DFT results

Calculations on LiSrFeAs2 [Cccm] with DFT-r2SCAN yield a magnetization M of 0.00 μB per atom.

With Boltzmann equation in r²SCAN, we obtain for zircon-type tantalum borate (temperature: 300, grain: 1000) a lattice thermal conductivity (κxx + κyy + κzz)/3 at 300 K (r2SCAN, BTE) of 46.08 W m⁻¹ K⁻¹, a κ_lat along the lowest-conductivity axis (T = 300 K, BTE, r²SCAN) of 43.14 W m⁻¹ K⁻¹, a max/min LTC anisotropy at 300 K (DFT-r2SCAN + BTE) of 1.20, a mean phonon Γ/ω at 300 K (r2SCAN BTE) of 0.65 %, a coherence fraction κC/(κP + κC) at 300 K from r2SCAN BTE calculations of 0.99 % and a κl,avg at T = 300 K and grain size d = 1000 nm from r²SCAN Boltzmann transport calculations of 35.23 W m⁻¹ K⁻¹.

Calculations on HfTa2O6 [P42/mnm] with DFT-r2SCAN yield a magnetization M of 0.00 μB per atom.

Calculations on BaBi2O4 [R-3m] with Meep, on r²SCAN with the gap of HSE06 yield a wire-grid extinction ratio (ER) at λ = 193 nm of 32.0 dB and a wire-grid transmittance T at λ = 193 nm of 30 %.

With DFT-r2SCAN, we obtain for Bi24V2O41 [P222] an incompressibility of 56 GPa.

Calculations on ZrFeRuSn [F-43m] with r²SCAN+rVV10 yield a magnetization M of 0.00 μB per atom.

With r²SCAN, at 300 K with vibrations, we obtain for BaBO3 [Pnma] a vibrationally corrected r²SCAN volume at 300 K of 16.06 Å³ per atom.

Calculations on Mg3Rh4Al [R-3m] with DFT-r2SCAN yield a lowest principal value of ρe-ph at 300 K from r2SCAN with any correction for spin-orbit interaction of 4.36 micro-ohm cm.

Calculations on ilmenite NiTiO3 [R-3] with DFT-r2SCAN yield a shear modulus of elasticity of 92 GPa and an elastic modulus (E) of 239 GPa.

Calculations on ZnGa2GeP4 [I-42m] (temperature: 300) with r²SCAN+rVV10 yield a max. principal κL (300 K, BTE, r2SCAN) of 59.73 W m⁻¹ K⁻¹, an isotopically pure average lattice thermal conductivity at 300 K (r2SCAN, BTE) of 65.22 W m⁻¹ K⁻¹, a four-phonon contribution to the total scattering rate of heat-carrying phonons at 300 K (BTE, r2SCAN) of 10.4 %, a phonon mean free path at which the normalized cumulative κL reaches 0.5 (BTE with r2SCAN, T = 300 K) of 635.1 nm, an aa component of the lattice thermal conductivity tensor at 300 K (BTE with r2SCAN force constants) of 59.31 W m⁻¹ K⁻¹ and a lattice thermal cond. κ_latt ∥ b (T = 300 K, r2SCAN, Boltzmann eq.) of 59.31 W m⁻¹ K⁻¹.

With HSE06+D3, we obtain for Na2SrMg2Ge2 [R-3m] an E_form of -0.38 eV per atom.

With DFT-HSE06, we obtain for Li2CuBN2 [P42/mnm] a computed band gap of 3.33 eV.

With r²SCAN+U, we obtain for monoclinic barium orthotitanate (temperature: 300) a phonon thermal conductivity in the c direction at 300 K from the BTE with r2SCAN+U force constants of 1.09 W m⁻¹ K⁻¹.

Calculations on CoPd2 [Immm] with DFT-r2SCAN yield a shear modulus of elasticity of 60 GPa and an elastic modulus (E) of 160 GPa.

With DFT-r2SCAN, we obtain for VWP4 [Cm] a site magnetic moment (max.) of 0.45 μ_B, a net magnetization of 0.08 T, a modulus of the electron spin polarization P(EF) of 6 % and a lowest energy among non-FM spin configurations, referenced to FM of 9 meV per magnetic atom.

With r²SCAN+U, we obtain for NaNpO4 [C2/m] a magnetization M of 0.00 μB per atom.

Calculations on HgTe6 [C2] with DFT-r2SCAN yield a magnetization M of 0.00 μB per atom.

Calculations on Rb4Hf4Ge3O16 [P1] with r²SCANh yield a computed minimum direct energy gap of 4.68 eV, a crystal density of 4.52 g/cm^3 and a signed distance to the hull of all other phases (positive above) of 31 meV/atom.

Calculations on Bi2O2ICl [P4mm] with DFT-r2SCAN yield an ε_elec from r2SCAN of 6.30.

Calculations on the (110) surface of TiO2 (titanium dioxide) [Pbcn] with DFT-r2SCAN yield a specific surface energy of 0.91 J/m2. In the lab, TiO2 (rutile, P42/mnm) shows a mean surface energy of 2.2 J/m² (surface enthalpy).

Calculations on Lu4Sb3Se [Cmmm] (spin-orbit: if heavy) with the bands' velocities (r²SCAN, with PBEsol's spin-orbit correction) yield a plasma energy ħω_p (r2SCAN) of 3.80 eV.

Calculations on SiTe2 [Pna21] with DFT-r2SCAN yield an E_form of -0.07 eV per atom.

Calculations on InGeTaO6 [P42nm] with DFT-r2SCAN yield a computed minimum direct energy gap of 3.16 eV.

With r²SCAN+U, with HSE06's ε∞, we obtain for Bi2FeGaO6 [Pc] a piezoelectric voltage coefficient g33 along the direction of its maximum of 135.5 mV m/N, a maximum electromechanical coupling coefficient k_t² of 39.9 %, a largest squared coupling factor of the thickness-shear mode of 66.3 % and a maximum energy harvesting figure of merit e31,f²/ε of 69.3 GPa.